Computed values

- dissociation of Mo(acac)3* into Mo(acac)2* and acac* on Mo(110) with 9.1 preadsorbed H atoms per nm², 1.75 nm² cell, acac: acetylacetonate: rev-vdW-DF2 length of the breaking Mo-O bond in the transition state 2.89 Å, magnitude of the imaginary frequency at the transition state in the rigid-slab approximation 95 cm⁻¹, net Bader charge on the adsorbate in the activated complex -2.46 e, ΔE_ZPE‡ for the forward reaction -0.04 eV
- cubic zinc(II) sulfide, Pd replacing Zn: hybrid DFT (HSE06) zero-phonon line for electron capture in charge state 0 1.72 eV, structural relaxation energy after a defect of charge 0 captures an electron 0.32 eV, average phonon energy ⟨ħω⟩ for electron trapping at a defect of charge 0 31 meV, lower bound to the Huang-Rhys S factor for electron capture at a centre in charge state 0 10.5, classical electron capture barrier ΔE_b (initial charge 0) 1.51 eV, peak photon energy emitted if electron capture by the 0 charge state is radiative 1.40 eV
- bare WC(0001), ending in W, ordered monolayer of the thiol C12H26S (R-SH → RS* + ½ H2, R = dodecyl), 5.47 molecules per nm², 2 per cell: r2SCAN+rVV10 on rev-vdW-DF2 geometries (remark: not checked against measurements) energy change per molecule on reaction of the gas with the uncoated surface (negative if energy is released) -3.21 eV, WF of the uncoated surface 5.15 eV
- strontium-doped Hf₀.₅Zr₀.₅O₂, antipolar orthorhombic phase (Pbca), 6.25% of cation sites doped, 3.12% of oxygen sites vacant as compensation, clamped to the polar phase's (001) plane at 0% biaxial strain, in its own lowest orientation, one quasi-random Hf15Zr15Sr2O62 cell: HSE06 on r2SCAN+rVV10 geometries (remark: not checked against measurements) energy relative to the polar o-phase (Pca2_1) film -16.4 meV per formula unit
- amorphous In-Zn oxide (In:Zn = 1:5), In atom (bonded to 5 O; 3.37 Å from the defect) at an O vacancy holding two H (charge +2; as one H on metal and a hydroxyl; the missing O was bonded to 4 Zn; nearest metals Zn at 1.9 Å, Zn at 2.0 Å, Zn at 2.2 Å, Zn at 2.4 Å and Zn at 2.7 Å): HSE06 on r2SCAN geometries (remark: such values missed their lab check, which had only other elements; a learned potential made the glass) C_Q(¹¹⁵In) -172 MHz
- cubic iridium (Fm3̄m), [11̄2]-oriented step edge on the (110) face, unreconstructed, one layer high, from the vicinal (13 11 -1) surface with terraces 13.3 Å wide: DFT-PBEsol (remark: the same calculation in r2SCAN+rVV10 missed its lab check; not converged with the slab's thickness or the k-mesh) step formation energy E_step per unit cell along the step 240 meV, formation energy per unit length of step edge 51.1 meV/Å
- gaseous GaMe2(StBu), name: (tert-butanethiolato)dimethylgallium: binary-encounter-Bethe (BEB) theory on G0W0 levels//ωB97X-D3(BJ) (remark: not checked against measurements) electron energy at the peak of the ionisation cross section 70 eV
- the reaction SiH2I2* → SiHI2* + H* on Si-terminated tetragonal MoSi2(112) precovered with 3.6 (Cp) per nm², 1.65 nm² cell: RPBE//rev-vdW-DF2 (remark: not checked against measurements; the layer rearranges into a higher form than its reference, and a lower one may exist; the search may have missed a lower arrangement of the layer) reaction energy at infinite separation of the adsorbed species 1.12 eV
- β-Ga2O3 (C2/m), Fe on Ga's site next to Li on Ga's site, charge +1, spin 3, on the Ga site with 4 O at a mean 1.84 Å and the Ga site with 6 O at a mean 2.00 Å, about C1 symmetry, nucleus: Ga with 4 O at 1.82 to 1.90 Å, 5.42 Å from the atom with the most spin: hybrid DFT (HSE06) (remark: the sign means little, as η is near 1) e²qQ/h for ⁶⁹Ga 24.3 MHz, asymmetry parameter of the electric-field-gradient (EFG) tensor 0.97
- the reaction CoCl2* → CoCl* + Cl* on Co/Si-terminated CoSi(100) precovered with 13.7 Si per nm², 1.17 nm² cell: harmonic transition-state theory on rev-vdW-DF2 (remark: this method missed its lab check on clean surfaces' barriers; the saddle has no imaginary mode on a rigid slab) log10 of the reactive sticking probability at 300 °C 0.0
- Si₃H₈* scission to SiH₃SiH₂SiH₂* + H* on Si-terminated IrSi (011) (axis convention b < a < c) precovered by 5.1 F nm⁻², 1.57 nm² cell: r2SCAN+rVV10//rev-vdW-DF2 (remark: the same calculation in rev-vdW-DF2 missed its lab check on clean surfaces' barriers; an adsorbed state may be short-lived; it may split as it lands) reaction barrier measured from the adsorbed reactant 0.13 eV
- an O vacancy with added 2 F near the interface of orthorhombic HfO2(100) on amorphous SiO2, 0.3 Å into the orthorhombic HfO2 from interface 1: DFT (r2SCAN) (remark: one site in one model; not checked against measurements) passivation ΔE (exothermic negative) for atom exchange with F₂ molecules, Fermi level at mid-gap in orthorhombic HfO₂ -8.22 eV, passivation reaction energy (negative if exothermic) from 2 HF, releasing H2 (Fermi level at mid-gap of orthorhombic HfO2) -2.59 eV
- a-InZnO (In:Zn = 5:1), O atom (bonded to 2 In and 1 Zn; 2.78 Å from the defect) at an O vacancy holding one H (charge -1; as H on metal; the missing O was bonded to 3 In; nearest metals In at 1.9 Å, In at 2.0 Å, In at 3.4 Å, In at 3.5 Å and Zn at 3.5 Å): DFT (r2SCAN) (remark: such values missed their lab check; a learned potential made the glass; it may ionize in a larger cell; metals trap two of the electrons, and in HSE06 such forms are almost never as stable as charge +1) ¹⁷O quadrupolar coupling constant C_Q 4.47 MHz, EFG tensor asymmetry 0.31
- an antiparallel bilayer of MgI2 sliding from AbC AcB to AbC BaC stacking, sites lettered from the bottom, anions in capitals: optB86b-vdW (remark: not checked against measurements; sensitive to the choice of valence shells) Frenkel-Kontorova shear soliton energy 0.440 eV/nm, tensile domain wall energy (Frenkel-Kontorova model) 0.723 eV/nm, tensile domain wall width (Frenkel-Kontorova model) 5.34 nm
- aqueous HCl etching of the Hf–O bond of Hf(OH)₃-OZr(OH)₃ (cluster model of doped/mixed HfO₂), 3 further explicit waters, etchant at 1 mol/L, its parts already together, a path on which the metal first binds the new group: LC-ωPBE-D3(BJ)/SMD//B3LYP-D4 (remark: this method missed its lab check; the change with temperature is unreliable; the metal has fewer neighbors than in many solids, so may react far more easily than its film; the metal may hold too few waters; ωB97M-V's barriers on metals are below measured ones; forms with a further bridge, which can be much lower, were left out) common logarithm of the transition-state theory (TST) rate per bond per second with 1 molar pre-associated etchant at 80 °C 4.2
- fluorinated bixbyite In2O3(111), with 3.4 bridging F per nm², C atom (in CHO2; bonded to H and 2 O) of reacted HCOOH (split into CHO2 (on In) and H (on O)), coverage 0.56 per nm²: r2SCAN on r2SCAN+rVV10 geometries (remark: other products may be lower; less sure, as electrons probably drifted into a level that the hole pulls down) atoms-in-molecules (AIM) charge on C with the core vacancy present and its charge counted 0.50 e, gain in QTAIM electron population of the adsorbate due to the core hole (exaggerates the charge transfer) 0.31
- bare tetragonal SrTiO3(001), TiO2-ended, ordered monolayer of the carboxylic acid C7H6O2 (R-COOH → RCOO* + H*, R = phenyl, H* on a surface anion), 2.2 molecules per nm², 2 per cell: rev-vdW-DF2 (remark: not checked against measurements) energy change per molecule on reaction of the gas with the uncoated surface (negative if energy is released) -2.44 eV, SAM formation energy per area vs the unfunctionalized surface and gas-phase precursor (favorable when negative) -5.4 eV/nm²
- RuAl (Pm-3m), Y on Al's site: PBEsol on r2SCAN geometries (remark: not checked against measurements) defect formation energy of dissolved Y, chemical potentials fixed by bulk Y and bulk Al 1.83 eV
- F outdiffusion at θ-CuAl₂(001) (Al termination), the most weakly bound atom of an adsorbed layer of 9.6 F atoms/nm² (7 per cell), with the others left on the surface, from its most stable site 2.15 to 5 Å deep to that up to 2.15 Å deep: RPBE on rescaled rev-vdW-DF2 geometries (remark: not checked against measurements; the layer reconstructs the surface, and other reconstructions may be lower; a whole plane shifted sideways, so it may depend on the slab's size; the saddle leads to a state with a displaced host atom) overall ΔE‡ (no ZPE correction) 0.44 eV
- isolated Mn adatom on Hf(0001): transition-state theory on RPBE with PBEsol's prefactor (remark: the same calculation in r2SCAN+rVV10 missed its lab check on barriers; the adatom is metastable, as it's lower once it enters or rearranges the surface; the slab's magnetism may be an artefact; only a scale, as the barrier is under 3 kT) hopping rate per path in the easiest direction at 100 °C 1.5e+11 s⁻¹, hopping rate per path in the easiest direction at 250 °C 2.9e+11 s⁻¹, hopping rate per path in the easiest direction at 400 °C 4.4e+11 s⁻¹
- the aqueous oxidation of the Si-Si bond of SiF3-Si(SiH3)2GeH3 (a cluster model of SiGe) by H2O2, 3 further explicit waters, etchant at 1 mol/L, multistep oxidation: r2SCAN-D4/SMD//B3LYP-D4 (remark: this method missed its lab check; the change with temperature is unreliable) log₁₀(k_TST/s⁻¹) per bond (80 °C, [etchant] = 1 M) 7.7
- a-InZnO (In:Zn = 1:2), O atom (bonded to 2 In and 2 Zn; 2.73 Å from the defect) at an O vacancy with one H 2.5 Å away (charge -1; as H on metal; the missing O was bonded to 1 In and 3 Zn; the metals nearest to the vacant site are In at 1.6 Å, Zn at 1.8 Å, Zn at 1.8 Å, Zn at 2.1 Å and In at 3.4 Å): DFT (r2SCAN) (remark: such values missed their lab check; a learned potential made the glass; it may ionize in a larger cell; metals trap two of the electrons, and in HSE06 such forms are almost never as stable as charge +1) ¹⁷O quadrupolar coupling constant C_Q 1.93 MHz, EFG tensor asymmetry 0.75
- ScAl (Pm-3m), Pd migration by the vacancy mechanism, on Al's site, paired with a vacancy of Al: PBEsol on r2SCAN geometries (remark: not checked against measurements; the whole cell distorts, so it may depend on the cell's size; an upper bound; activation energies built on it missed their lab check) migration energy for three-dimensional diffusion 2.67 eV, energy of the highest solute–vacancy exchange transition state above the lowest-energy solute–vacancy pair 2.41 eV
- diamond cubic elemental silicon, substitutional Fe dopant: r2SCAN with HSE06 band edges (remark: less sure for a partly filled d or f shell; a lower state may be missing; this method missed its lab check) ε(+1/0) − E_v 0.30 eV, E_c − ε(+1/0) 0.84 eV [observed: Si (Fd-3m): defect level above the valence band = 0.4 eV (for Fe, donor), defect level below the conduction band = 0.7 eV (for Fe, donor)]